Crystal & Space group & Method & Result \\
\hline
tetragonal Ba$_{2}$La$_{3}$P$_{3}$H$_{4}$ & I4/mmm & r2SCAN & mass density 4.57 g/cm³; energy of cohesion 4.15 eV/atom \\
K3ICl4 & P-3m1 & HSE06 & calculated bandgap 3.11 eV \\
LiZr2NbIn2 & P4/mmm & PBEsol & formation enthalpy -0.21 eV/atom \\
Mg3ZnO4 & I4/mmm & r2SCAN & magnetization M 0.00 Bohr magnetons per atom \\
orthorhombic InAlSeS$_{2}$ & Cmc2$_{1}$ & G0W0 from r2SCAN & lowest direct E$_{g}$^QP (G0W0 from r2SCAN) 3.03 eV; smallest vertical gap minus band gap by single-shot GW on r2SCAN orbitals 0.12 eV \\
hexagonal ScNb$_{2}$C$_{2}$P & P6$_{3}$/mmc & phonons alone in r2SCAN, at 300 K & electron MFP at 300 K from r²SCAN 11.6 nm \\
tetragonal Pm$_{2}$AuZn & P4/mmm & PBEsol, harmonic & ω$_{max}$ (PBEsol phonons) 150 cm-1; largest imaginary phonon frequency from PBEsol (shown as negative, 0 if none) 0 cm-1; softest optical mode frequency at q = 0 in GGA-PBEsol (negative if unstable) 70 cm-1; mean vibration frequency ⟨ω⟩ of zinc atoms with the PBEsol functional 106 cm-1; single-axis r.m.s. vibration amplitude of zinc at 298 K calculated with the PBEsol functional 0.128 angstrom; single-axis r.m.s. vibration amplitude of zinc at 0 K calculated with the PBEsol functional 0.0529 angstrom \\
rhombohedral Ti$_{2}$Al$_{7}$C & R$\bar{3}$m & r2SCAN & spectral width of the hyperbolic region 0.00 eV; C* 1; L* value 92; a* -1; CIELAB yellow-blue coordinate b* 1; lowest of the three principal plasma energies 3.69 eV \\